## OH-terminated amorphous SiO2 (4.1 OH nm⁻²), reaction [C4H6O2]H* + RuO4 → [C4H6O2]ORuO2(OH)* at a full inhibitor layer of butanoic acid (bound by nPrCOOH + OH* → C4H7O2* + H2O; 3.4 per nm²), 1.45 nm² slab cell, gas phase at 10 Pa
transition-state theory on rev-vdW-DF2//r2SCAN+rVV10 results
remark: not checked against measurements; one patch of a glass that a learned potential made; the slab has a lower form; with estimated vibrations
log10 of the net rate per site in s⁻¹, ignoring competing reactions (150 °C): -5.8
log10 of the net rate per site in s⁻¹, ignoring competing reactions (250 °C): -4.5
log10 of the net rate per site in s⁻¹, ignoring competing reactions (350 °C): -4.1